a-InGaZnO₄ at a low density of 5.53 g/cm³, O atom (bonded to 1 In, 1 Ga and 1 Zn; to 1 In, 2 Ga and 1 Zn without the defect; 3.53 Å from the defect) at an O vacancy holding one H (charge -1; as H on metal; the missing O was bonded to 1 Ga and 2 Zn; nearest metals Ga at 1.6 Å, Zn at 2.4 Å, Zn at 2.8 Å, Zn at 3.3 Å and Ga at 3.3 Å) by HSE06 on r2SCAN geometries (remark: such values missed their lab check; a learned potential made the glass; metals trap two of the electrons, and in HSE06 such forms are almost never as stable as charge +1) => ¹⁷O quadrupole coupling C_Q (eQV_zz/h) 4.97 MHz